Calculated properties

Within r2SCAN, a (123) slab of Ir6Ti5V (space group Immm, no. 71) (remark: on (123), O next to Ti, H to Ir and Ti) is found to have a dissociation barrier of adsorbed H2O (r2SCAN) of 0.27 eV and a r2SCAN TS energy for H2O dissociation relative to the gas-phase molecule and clean surface of -0.703 eV.

Within r2SCAN, the (001) surface of La2Cu2Ga (space group Immm) (remark: on (001), O next to La, H to Cu and La) is found to have a dissociation barrier of adsorbed H2O (r2SCAN) of 0.16 eV, an E_ads(dissociated H2O, adjacent fragments, r2SCAN) of -2.92 eV and a r2SCAN TS energy for H2O dissociation relative to the gas-phase molecule and clean surface of -0.689 eV.

Within r2SCAN, a (001) slab of AgCu (space group P4/nmm, no. 129) (remark: on (001), next to Ag) is found to have a dissociation barrier of adsorbed H2O (r2SCAN) of 1.33 eV, an Ea(H2O(g) dissociative adsorption, r2SCAN) of 1.07 eV, an E_ads(dissociated H2O, adjacent fragments, r2SCAN) of 0.54 eV and a r2SCAN TS energy for H2O dissociation relative to the gas-phase molecule and clean surface of 1.069 eV.

The (001) surface of Mn13Ge2 (space group P-1) was studied in r2SCAN (remark: on (001), next to Mn), where its dissociation barrier of adsorbed H2O (r2SCAN) equals 0.45 eV, its E_ads(dissociated H2O, adjacent fragments, r2SCAN) equals -2.01 eV and its r2SCAN TS energy for H2O dissociation relative to the gas-phase molecule and clean surface equals -0.274 eV.

A (100) slab of Th6Mn23-type Fe23Zr6 was studied in r2SCAN (remark: on the Zr4Fe3 side of (100), nearest to Zr), where its dissociation barrier of adsorbed H2O (r2SCAN) equals 0.15 eV and its r2SCAN TS energy for H2O dissociation relative to the gas-phase molecule and clean surface equals -0.725 eV.

Within r2SCAN, a (20-1) slab of Ge2Ru (space group C2/m, no. 12) (remark: on (20−1), next to Ge) is found to have a dissociation barrier of adsorbed H2O (r2SCAN) of 0.46 eV, an Ea(H2O(g) dissociative adsorption, r2SCAN) of 0.20 eV, an E_ads(dissociated H2O, adjacent fragments, r2SCAN) of -0.54 eV and a r2SCAN TS energy for H2O dissociation relative to the gas-phase molecule and clean surface of 0.199 eV.

The (10-10) surface of NiSn (space group P63/mmc) was studied in r2SCAN (remark: on (10−10), nearest to Ni and Sn), where its dissociation barrier of adsorbed H2O (r2SCAN) equals 0.79 eV, its Ea(H2O(g) dissociative adsorption, r2SCAN) equals 0.54 eV, its E_ads(dissociated H2O, adjacent fragments, r2SCAN) equals -0.67 eV and its r2SCAN TS energy for H2O dissociation relative to the gas-phase molecule and clean surface equals 0.536 eV.

Within r2SCAN, a (012) slab of ordered NiGe0.25Si0.75 (space group P2_1/m, no. 11) (remark: on (012), nearest to Si) is found to have a dissociation barrier of adsorbed H2O (r2SCAN) of 0.37 eV, an E_ads(dissociated H2O, adjacent fragments, r2SCAN) of -2.10 eV and a r2SCAN TS energy for H2O dissociation relative to the gas-phase molecule and clean surface of -0.164 eV.